Simulation summary

According to MACE-MPA-0 (machine-learned potential), the (100) facet of AlGa₂P₃ (space group Cmc2₁) (17.5 Å thick film) has a surface formation energy of 0.64 J/m2.
According to r2SCAN, the (101̄0) facet of 4H-SiC (space group P6₃mc) (5.4 Å slab, dangling bonds saturated with H) has a z_max − z_min of the non-H nuclei in the slab of 4.406 angstrom and a d_min (non-H atoms only) of 1.871 angstrom.
According to PBEsol, a neutral Mo vacancy in MoAlB MAB phase (space group Cmcm) (30-atom cell, from the pure elements) has an E_f of 2.88 eV.
According to PBE+D3(BJ), As substituting for Te (site 4 of 4) in Sb6S2Se3Te4 (space group P1) (1 in 8) has a lattice constant a of 4.055 angstrom, a unit-cell parameter b of 9.785 angstrom, a c of 10.84 angstrom, a ⟨dNN⟩ (dopant site, 6-fold coordination) of 2.901 angstrom and a relative change in mean atomic volume of -2.519 %.
At the WC level, a (010)-oriented film of PbCO₃ (around 8 angstroms thick, outermost oxygen swapped out for selenium) shows a theoretical bandgap of 1.73 eV.
At the PBE level, a neutral Si_Ir center in IrNi₃Si₄ (space group Pm) (32-atom supercell) shows an electronic density of states near the Fermi level (within about 0.4 eV) of 0.349 states/eV per atom.
According to HSE06@PBE, the (010) surface of Ta2O5 (space group Pmmn) (6.6 Å film) has an IP of 6.84 eV.
According to PBEsol, a Mn_Ru center (site 3 of 5) in Ta₆NbRu₅Cu₂ (space group Pm) (1/10 substitution) has a lattice constant a of 6.774 angstrom, a unit-cell parameter b of 3.040 angstrom, a c of 10.62 angstrom, a ⟨dNN⟩ (dopant site, 13-fold coordination) of 2.801 angstrom and a relative change in mean atomic volume of -0.637 %.